Computed values

formula	case	method	remark	result
low-density amorphous InGaZnO$_{4}$ (5.24 g/cm³)	O atom (neighbours Zn at 1.96 Å (which has 4 O), Zn at 1.98 Å (4 O), In at 2.19 Å (6 O), In at 2.22 Å (4 O); 2.51 Å from the defect) at an O vacancy (charge 0; the missing O was bonded to 2 In and 1 Zn; nearest metals In at 1.6 Å, In at 1.7 Å, Zn at 2.2 Å, Ga at 3.2 Å and Zn at 3.3 Å)	LAK ΔSCF on r²SCAN geometries	not checked against measurements; a learned potential made the glass	O 1s core-level binding energy shift relative to the O average in the defect-free film -0.25 eV
α-cristobalite SiO2(101) with 2.4 OSiMe3 and 2.4 OH per nm²	O atom (in C5H8O2; bonded to H and C; donating an H bond to O) of reacted acetylacetone (enol) (turned into C6H11O2 (with CH3 from the slab, on Si)), coverage 0.61 per nm²	HSE06 ΔSCF on r²SCAN+rVV10 geometries	not checked against measurements; one of several forms of this termination; other products may be lower	core-level O 1s binding-energy shift (relative to O bonded to H and C in gaseous Hacac) -1.47 eV